With rev-vdW-DF2, we obtain for a two-dimensional crystal of rhombohedral SnBaPCl in R3m, #160 (N = 2 layers) a cleaving energy of 0.34 J m-2.

With PBEsol, we obtain for the (110) face of tetragonal V2CN in P4/mmm, #123 (d_slab = 8.3 Å) (remark: doubtful: it includes the strain energy of another functional's geometry) a surface energy γ of 1.47 J m-2.

Calculations on the (11-20) face of wurtzite indium(III) antimonide (d_slab = 4.6 Å) with r2SCAN yield a surface energy γ of 0.35 J m-2.

With PBE, we obtain for a film with its surfaces parallel to the (110) planes of ZnNi (approximately 8 Å thick, with Hg on the outermost Zn sites) a density of electronic states g(E) within roughly 0.2 eV on either side of the Fermi level of 0.584 states/eV per atom.